Simulation summary

When Sc2PI3 (P4/mmm) is calculated with BLYP, the cell volume per atom is 32.0 Å³ per atom. When Al$_{4}$As$_{3}$Sb (P$\bar{4}$3m) ((001)-plane biaxial strain: +0.75%) is calculated with GGA-PBE, the cell volume per atom is 25.3 Å³ per atom. When Al$_{4}$MnNiRh$_{2}$ (Cmmm) is calculated with SevenNet-l3i5 (machine-learned potential), the Voigt–Reuss–Hill shear modulus is 51.63 GPa and the isotropic Young's modulus in the Voigt–Reuss–Hill (VRH) scheme is 139.5 GPa. We ran LDA on Fe$_{2}$HfO$_{4}$ (Fd$\bar{3}$m) and found that its magnetic moment is 1.14 Bohr magnetons per atom. When CHf$_{5}$N$_{4}$ (R$\bar{3}$m) (+0.75% strain applied along the [1$\bar{1}$00] axis) is calculated with PET-MAD-S 1.6 (machine-learned potential), the E$_{strained}$ − E$_{unstrained}$ is 0.558 meV atom⁻¹ and the σ$_{uniaxial}$ (tensile > 0) is 2.167 GPa. We ran PET-MAD-S 1.6 (machine-learned potential) on CCdGeS (Pmm2) (lattice parameters set to ZnGeCS values) and found that its softest optical mode frequency at q = 0 (negative if unstable) is 86.94 cm-1. When BaO$_{6}$PbZr$_{2}$ (Amm2) ((001)-plane biaxial strain: +1.2%) is calculated with HSE06@PBE, the calculated band gap is 4.77 eV. When Si$_{7}$Sn (Pm) is calculated with GFN1-xTB (tight binding), the elastic Debye temperature θ$_{D}$ is 433.9 K. We ran LDA on MoSe$_{8}$TaTi$_{2}$ (Pmm2) ((010)-plane biaxial strain: +1.2%) and found that its density of states within about 0.4 eV of the Fermi energy is 0.547 states/eV per atom, its E$_{strained}$ − E$_{unstrained}$ is 3.629 meV atom⁻¹ and its average in-plane stress (σ$_{xx}$ + σ$_{yy}$)/2 (tensile > 0) is 2.331 GPa. When Al$_{2}$SeTe (R3m) is calculated with PET-OMat-S+D3(BJ) (machine-learned potential), the softest optical mode frequency at q = 0 (negative if unstable) is 40.57 cm-1. When Co$_{3}$S$_{4}$ (Fd$\bar{3}$m) ((110) in-plane biaxial strain of +1.5%, no out-of-plane cell relaxation) is calculated with GGA-PBE, the mean NN distance is 2.188 Å, the shortest Co–neighbor distance in the first coordination shell is 2.152 Å and the maximum first-shell Co–neighbour separation r$_{max}$ is 2.280 Å. We ran TPSS on C$_{2}$SiZr (P6$_{3}$mc) ((0001)-plane biaxial strain: +2.4%) and found that its directional harmonic mean hole mass ⟨1/m$_{h}$*⟩⁻¹ is 0.942 m0. When Pd$_{4}$S$_{5}$Se$_{3}$ (R3) ((0001)-plane biaxial strain: +1.6%) is calculated with MS2, the density of states within about 0.4 eV of the Fermi energy is 0.587 states/eV per atom. We ran LDA on BN (Fmm2) ((010)-plane biaxial strain: +0.75%) and found that its softest optical mode frequency at q = 0 (negative if unstable) is 758.5 cm-1. When CaO$_{4}$Zn$_{3}$ (P3m1) is calculated with HSE06@PBE, the calculated band gap is 2.27 eV. When a two-dimensional crystal of HfSe$_{4}$Ta is calculated with GGA-PBE, the work function is 4.82 eV. We ran CHGNet 0.3.0 (machine-learned potential) on CrFe$_{3}$O$_{6}$ (R3) and found that its Voigt–Reuss–Hill shear modulus is 53.87 GPa, its isotropic Young's modulus in the Voigt–Reuss–Hill (VRH) scheme is 143.1 GPa, its c$_{11}$ is 222.4 GPa, its c$_{12}$ is 117.7 GPa, its c$_{13}$ is 98.00 GPa and its c$_{33}$ is 186.0 GPa. When MoNbAl6 (C2/m) is calculated with GGA-PBEsol, the density of states within about 0.2 eV of the Fermi energy is 0.413 states/eV per atom. We ran WC on MnNi$_{2}$Zn (Pmmm) and found that its magnetic moment is 1.08 Bohr magnetons per atom. When Mg$_{2}$S$_{4}$SeZn$_{3}$ (R3m) is calculated with GGA-PBEsol, the E$_{f}$ is -1.01 eV/atom. When HfTiSi4 (Amm2) (+3% biaxial strain in the (001) plane) is calculated with WC, the density of states within about 0.2 eV of the Fermi energy is 0.305 states/eV per atom. When YCrGe2 (Cmcm) is calculated with GGA-PBEsol, the lattice parameter a is 4.183 Å, the cell length b is 16.17 Å, the c-axis length is 4.536 Å, the density ρ is 6.194 g/cc and the mean NN distance is 2.545 Å. We ran GGA-PBE on a two-dimensional crystal of BiMnSbTe$_{4}$ and found that its CBM depth below vacuum is 4.04 eV. When a two-dimensional crystal of S$_{2}$Zr (uniaxially strained in-plane by +4.8%, normal to a shortest lattice vector, remaining dimensions unchanged) is calculated with HSE06@PBE, the valence band maximum below the vacuum level is 6.95 eV.